First-principles data

* uncovered (110) face of molybdenum, surface Mo atom (bonded to 10 Mo, and to 2 F and N of the adsorbate; 0.1 Å above the adsorbate-free surface's top heavy atom) beside reacted NF3 (split into N (on Mo) and 3 × F (on Mo)), adsorbate coverage of 0.89 per nm²: r2SCAN on r2SCAN+rVV10 geometries (remark: other products may be lower) Bader charge of Mo (ground state) 0.58 e, Bader charge of Mo (with the core hole, counting its charge) 0.17 e